Simulation summary

| Formula | Case | Functional | Remark | Result |
|---|---|---|---|---|
| Ru(CO)<sub>5</sub> on O-precovered Ru(0001) (5.0 O/nm²) | supercell area of 1.59 nm² | RPBE//rev-vdW-DF2 | the same calculation in rev-vdW-DF2 missed its lab check on clean surfaces; a ligand is bound by another atom than usual; an adsorbed state may be short-lived | adsorption energy ΔE<sub>ads</sub> (exothermic negative) -1.12 eV |
| lone Hf adatom at a step of W(110) whose edge runs along a close-packed row | - | GGA-PBEsol | the same calculation in r2SCAN+rVV10 missed its lab check on barriers | energy barrier for adatom hops across the upper terrace 0.540 eV; E<sub>a</sub> for hopping along the step foot 0.642 eV; energy barrier for an adatom at the upper step edge to hop down to the lower terrace 1.757 eV; ΔE<sub>ES</sub> for the hopping mechanism, E<sub>TS</sub>(descent) − E<sub>TS</sub>(terrace) 1.605 eV; interlayer diffusion barrier by the exchange (push-out) mechanism, from the upper step edge 1.623 eV; saddle-point energy for step descent by exchange relative to the terrace-diffusion saddle point 1.470 eV |
| slab of Ge(111) whose top-layer atoms are each capped with one H | etch step (*Ge)SiH2(OH) + HF(g) → *GeH + SiH2F(OH)(g) (HF breaking the last Si-Ge back bond), cell area 1.25 nm² | r2SCAN+rVV10 | - | outward dipole moment of the cell at the TS relative to the unreacted surface -0.06 e Å; TS Hirshfeld charge (reacting Ge atom) 0.00 e; TS Hirshfeld charge (reacting Si atom) 0.36 e; TS Hirshfeld charge (reacting F atom) -0.14 e; TS Hirshfeld charge (reacting H atom) 0.05 e; outward dipole difference per cell, μ<sub>final</sub> − μ<sub>initial</sub>, between the surfaces after and before the step, with any gaseous product desorbed 0.11 e Å |
| Ti_Mo in freestanding 1L MoS<sub>2</sub> (2H phase, biaxial strain ε = −2%) | - | HSE06 hybrid DFT | such values missed their lab check | (-/2-) double acceptor level above the valence band 1.82 eV; (-/2-) double acceptor level below the conduction band 0.68 eV; vacuum-referenced (-1/-2) charge transition level -4.46 eV |